First-principles data

Within HSE06 hybrid DFT, Ca2Mg2AsSe2Cl in Imm2 is found to have an average distance between Mg and its 6 nearest neighbours of 2.859 Å. Within HSE06 hybrid DFT, MgZnHfTiN4 in P2/m is found to have an average distance between Mg and its 6 nearest neighbours of 2.209 Å and an average distance between Zn and its 6 nearest neighbours of 2.278 Å. monoclinic ordered MgHf$_{0.5}$Zr$_{0.5}$N$_{2}$ in P2/m, No. 10 was studied in HSE06 hybrid DFT, where its average distance between Mg and its 6 nearest neighbours equals 2.283 Å.